First-principles data

WSiGe (Pmmn, No. 59); PBE; density of states within about 0.4 eV of the Fermi level: 0.216 states/eV per atom
FeCoNi$_2$ (Cm, No. 8); WC; density of states within about 0.4 eV of the Fermi level: 1.274 states/eV per atom; spin polarisation near the Fermi level: -44.83 %; largest spin moment on one atom: 2.292 μB